First-principles data

Co1 Ga1 Rh2 (Fm-3m); DFT (r2SCAN); volume 13.1 Å³ per atom
ScTi14FeC15H (I-4m2), double counting: fixed, bands: pbesol, kelvin: 600; PBEsol+DMFT at 600 K with a fixed double counting, paramagnetic; paramagnet's gap by DMFT 0.0 eV; mass enhancement by DMFT 1.31; electronic heat capacity coefficient γ by DMFT, per formula unit 27.9 mJ/(mol K²); paramagnet's largest lasting local moment along one axis by DMFT 0.63 μB; largest instantaneous local moment along one axis by DMFT 1.76 μB
beta-beryllia; derived from diffusion Monte Carlo on cohesion (with LDA's fixed nodes) and from the RPA on formation and cohesion (on r2SCAN's orbitals); shortfall of the RPA's cohesive energy 0.20 eV per atom
Cu2 Rh1 Sr2 (Immm); DFT (r2SCAN); volume 22.1 Å³ per atom